Formula, Case, Functional, Remark, Highest phonon wavenumber at q = 0 (without LO–TO splitting) [1/cm]
hcp zirconium, +1% equibiaxial strain in (10-10), MACE-MPA-0 (machine-learned potential), without LO-TO splitting, 99